Compound, Space group, System, Functional, Remark, Result
"Ir(100) slab, initially bare, with Cl surface coverage of 10.2 atoms per square nanometre", -, "reaction 1/2 Cl2(g) → Cl(surface), 1.18 nm² cell", RPBE//r2SCAN+rVV10, r2SCAN+rVV10 missed its lab check, average ΔE of reaction over the coverage range from zero to the present coverage -1.14 eV; interval-averaged reaction energy (coverage from 6.8/nm² to the current coverage) -0.34 eV
non-crystalline In-Zn oxide of metal composition In:Zn = 1:2, -, "O atom (bonded to 3 In and 1 Zn; 2.44 Å from the defect) at an O vacancy (charge 0; the missing O was bonded to 1 In and 3 Zn; nearest metals Zn at 1.5 Å, Zn at 1.7 Å, Zn at 1.8 Å, In at 2.8 Å and In at 2.9 Å)", r²SCAN, not checked against measurements; a learned potential made the glass; with the core hole its sign may differ, "O 1s binding energy shift without final-state effects, relative to the O average in the defect-free film -0.20 eV; ΔEB(O 1s, initial state) with respect to the same site in the defect-free cell 0.21 eV"
parallel bilayer of MoGe2N4 sliding from AbBcBbA BcCaCcB to AbBcBbA CaAbAaC stacking, -, "sites lettered from the bottom, anions in capitals", r2SCAN+rVV10, not checked against measurements, "γDW (shear, Frenkel-Kontorova) 1.726 eV/nm; line energy of a tensile domain wall in the Frenkel-Kontorova model 2.959 eV/nm; tensile DW width (FK model) 9.86 nm"
non-crystalline In-Zn oxide of metal composition In:Zn = 1:5, -, "O atom (of a hydroxyl; neighbours Zn at 2.04 Å (which has 4 O), Zn at 2.13 Å (4 O), Zn at 2.17 Å (5 O); H at 0.975 Å; 0.97 Å from the defect) at interstitial H (charge +1; as a hydroxyl; nearest metals Zn at 2.4 Å, Zn at 2.4 Å, Zn at 2.5 Å, Zn at 2.8 Å and Zn at 2.8 Å), 1 eV broadening, energy scale calibrated to ZnO's measured peak", LAK with a full core hole on r2SCAN geometries, such values missed their lab check; a learned potential made the glass, rising-edge energy at 0.25 Mb in the O K-edge absorption spectrum 533.40 eV; normalized first moment of the O K-edge XAS spectrum over 528–548 eV 539.06 eV; energy position of peak 1 of 3 in the O K-edge X-ray absorption near-edge structure 536.1 eV; O K-edge XAS peak position (peak 2 of 3) 538.8 eV; energy of the 3rd of 3 absorption maxima at the oxygen K edge 542.5 eV
NO adsorbed on Ru(0001) with a precoverage of 2.9 PF3 nm⁻², -, 1.02 nm² cell, r2SCAN+rVV10//rev-vdW-DF2, the same calculation in rev-vdW-DF2 missed its lab check on clean surfaces, adsorption energy ΔE_ads (exothermic negative) -2.86 eV; change in E_ads with respect to the pristine surface (positive = less strongly bound) 0.04 eV
gaseous AlH, -, name: aluminium monohydride, binary-encounter-Bethe (BEB) theory on G0W0 levels//ωB97X-D3(BJ), not checked against measurements, total ionization cross section at an incident electron energy of 70 eV 4.54 Å²; total ionization cross section at an incident electron energy of 100 eV 3.96 Å²; total ionization cross section at an incident electron energy of 200 eV 2.70 Å²; total ionization cross section at an incident electron energy of 500 eV 1.41 Å²; total ionization cross section at an incident electron energy of 1000 eV 0.817 Å²
"vacancy-compensated Pr-doped Pca2₁ HfO2, Pr on 6.25% of cation sites and vacancies on 1.56% of O sites", -, "stress-free, one quasi-random Hf30Pr2O63 cell, lowest unconstrained path found for polarization reversal in 32 formula units", HSE06 on r2SCAN+rVV10 geometries, 4f levels left out, calculated VBM–CBM gap (at the transition state) 5.1 eV
Cl-terminated m-HfO2(-111) (9.2 Cl nm⁻²), -, "reaction Hf* + 4 Cl* + 3 CF3COOH(g) → Hf vacancy + HfCl(CF3COO)3(g) + 3 HCl(g) at a top Hf atom (originally bonded to 4 O and 3 Cl), 1.31 nm² cell", RPBE//r2SCAN+rVV10, r2SCAN+rVV10 missed its lab check on which materials etch; includes the strain of a crowded layer; may include a rearrangement of the surface, overall ΔE per removed atom -1.79 eV
P on the In sublattice near the interface of an In0.5Ga0.5As film pseudomorphic to InP(001), -, "3.8 Å into the InP from interface 1, at a site bonded to 4 P", HSE, one site in one model; one charge is only metastable; this method missed its lab check, "defect transition level (+1/0) above EV of In0.5Ga0.5As 0.54 eV; trap depth below the In0.5Ga0.5As conduction band edge, +1/0 transition -0.02 eV; defect transition level (+1/0) above EV of InP 1.00 eV; trap depth below the InP conduction band edge, +1/0 transition 0.32 eV; defect transition level (0/-1) above EV of In0.5Ga0.5As 1.26 eV; trap depth below the In0.5Ga0.5As conduction band edge, 0/-1 transition -0.75 eV"
aqueous-phase scission of the silicon–nitrogen bond in Si(CH2SiH3)(OH)2-NHSiH3 (a molecular model for SiCN) by the H2F3⁻ ion, -, "3 further explicit waters, etchant at 1 mol/L, associative path", r2SCAN-D4/SMD//B3LYP-D4, this method missed its lab check; the change with temperature is unreliable; ωB97M-V's Si-N barriers are far below those from measured etch rates, log10 of the Eyring rate constant per bond (s⁻¹) at 80 °C and 1 M etchant 4.2
Al3Os2, #139, "free-standing [100] NW (diameter 1.06 nm), 20 atoms per repeat, as Al12Os8", r²SCAN, -, "N_broken/N_bulk for bonds no longer than 3.2 Å in the ideal cut 24 %; undercoordinated atom fraction (as cut, before relaxation) 80 %"
TiI adsorbed on Al-terminated Al3Ti(110) precovered with 10.7 C per nm², -, 1.4 nm² cell, optB88-vdW//rev-vdW-DF2, the same calculation in rev-vdW-DF2 missed its lab check on clean surfaces; the surface itself rearranges; the layer has a lower arrangement that the search missed; may include a further rebuilding of the surface, "E_f [reference phases: Ti(s), HI(g), H2(g)] -3.95 eV"